Simulation summary

crystal	symmetry	system	functional	result
SrAuO2	No. 65	-	HLE17	density of states within about 0.2 eV of the Fermi level 0.123 states/eV per atom
Be2CdSe3	No. 9	with the lattice vectors of Be2ZnSe3	PBEsol0	theoretical band gap 3.95 eV
Hf2MnCo3	No. 166	(0001) biaxial strain, ε = -1.5%	WC	density of states within about 0.2 eV of the Fermi level 1.140 states/eV per atom; spin polarisation near the Fermi level 5.47 %; largest spin moment on one atom 1.643 μB
Pt5PbP	No. 123	-	MACE-MPA-0 (machine-learned potential)	shear modulus (Hill average) 40.46 GPa; Young's modulus (Hill average) 113.3 GPa; elastic constant C11 234.1 GPa; elastic constant C12 186.3 GPa; elastic constant C13 146.8 GPa; elastic constant C33 273.4 GPa